Simulation summary

| Crystal | Method | ΔrH(298 K) [kJ mol⁻¹] |
|---|---|---|
| gas-phase abstraction pathway from Ga(C2H5)3 + F to Ga(C2H4)(C2H5)2 + HF | PBE0-D3(BJ)//ωB97X-D3(BJ) | -189.7 |